Computed values

Calculations on bis(hexafluoroacetylacetonato)copper adsorbed on a full inhibitor layer of butanethiol (bound by BuSH → C4H9S* + ½ H2; 6.1 per nm²), less one molecule per cell, on bare Cu(111) (1.48 nm² cell, gas at 10 Pa) with transition-state theory on rev-vdW-DF2//r2SCAN+rVV10 (remark: not checked against measurements; the adsorbed precursor is ionized, so this holds only at about one per cell; with estimated vibrations) yield a log10(equilibrium coverage) of the molecularly adsorbed species at 250 °C, as a fraction of sites and with reactions neglected of -5.4.
With transition-state theory on optB88-vdW//r2SCAN+rVV10, we obtain for H2 adsorbed on a full inhibitor layer of C6H6 (bound by C6H6 → C6H5* + ½ H2; 2.6 per nm²) on clean molybdenum (110) surface (surface cell area 1.54 nm², p = 10 Pa) (remark: r2SCAN+rVV10 missed its lab check on layers' densities and losses) a log10(equilibrium coverage) of the molecularly adsorbed species at 250 °C, as a fraction of sites and with reactions neglected of -7.9.
Calculations on tricarbonyl(trimethylenemethane)ruthenium adsorbed on a full inhibitor layer of p-toluidine (bound by toluidine → C7H8N* + ½ H2; 5.6 per nm²), less one molecule per cell, on clean TiN(100) (surface cell area 1.78 nm², p = 10 Pa) with transition-state theory on r2SCAN+rVV10 (remark: not checked against measurements; its electronic state is in doubt; with estimated vibrations) yield a log10(equilibrium coverage) of the molecularly adsorbed species at 250 °C, as a fraction of sites and with reactions neglected of -9.7.
With transition-state theory on ωB97M-V//r2SCAN+rVV10, we obtain for tricarbonyl(2,3-dimethylbutadiene)ruthenium adsorbed on amorphous HfO2 with a surface F density of 6.7 nm⁻² (surface cell area 1.19 nm², p = 10 Pa) (remark: not checked against measurements; one patch of a glass that a learned potential made; the slab has a lower form) a log10(equilibrium coverage) of the molecularly adsorbed species at 250 °C, as a fraction of sites and with reactions neglected of -4.4.
Calculations on WF6 adsorbed on a full inhibitor layer of acetic acid (bound by AcOH → C2H3O2* + ½ H2; 7.4 per nm²) on bare W(110) (1.48 nm² cell, gas at 10 Pa) with transition-state theory on optB88-vdW//r2SCAN+rVV10 (remark: not checked against measurements; the adsorbed precursor is ionized, so this holds only at about one per cell; with estimated vibrations) yield a log10(equilibrium coverage) of the molecularly adsorbed species at 400 °C, as a fraction of sites and with reactions neglected of -4.8.
Calculations on bis(ethylcyclopentadienyl)ruthenium adsorbed on a full inhibitor layer of phenol (bound by phenol + OH* → C6H5O* + H2O; 4.1 per nm²), less one molecule per cell, on amorphous SiO2 surface with an OH density of 4.1 nm⁻² (surface cell area 1.45 nm², p = 10 Pa) with transition-state theory on optB88-vdW//r2SCAN+rVV10 (remark: not checked against measurements; one patch of a glass that a learned potential made; the slab has a lower form; with estimated vibrations) yield a log10(equilibrium coverage) of the molecularly adsorbed species at 250 °C, as a fraction of sites and with reactions neglected of -4.3.
Calculations on triethylaluminium adsorbed on a full inhibitor layer of butanethiol (bound by BuSH → C4H9S* + ½ H2; 5.7 per nm²), less one molecule per cell, on bare Ru(0001) (1.57 nm² cell, gas at 10 Pa) with transition-state theory on optB88-vdW//r2SCAN+rVV10 (remark: not checked against measurements; with estimated vibrations) yield a log10(equilibrium coverage) of the molecularly adsorbed species at 250 °C, as a fraction of sites and with reactions neglected of -7.8.
With transition-state theory on optB88-vdW//r2SCAN+rVV10, we obtain for Mo(CO)6 adsorbed on Si0.5Ge0.5(100) surface with each dimer's Si bearing OH and its Ge bearing H, on alternate sides of the dimer row (surface cell area 1.22 nm², p = 10 Pa) (remark: not checked against measurements; one random arrangement of the alloy) a log10(equilibrium coverage) of the molecularly adsorbed species at 250 °C, as a fraction of sites and with reactions neglected of -7.1.
Calculations on H2 adsorbed on hydroxylated monoclinic ZrO2(-111), with 4.5 bridging OH per nm², carrying the product of Mo(C6H6)2 → Mo(C6H6)* + C6H6 (surface cell area 1.33 nm², p = 10 Pa) with transition-state theory on ωB97M-V//r2SCAN+rVV10 (remark: not checked against measurements; the precursor's own reaction is doubtful) yield a log10(equilibrium coverage) of the molecularly adsorbed species at 250 °C, as a fraction of sites and with reactions neglected of -7.6.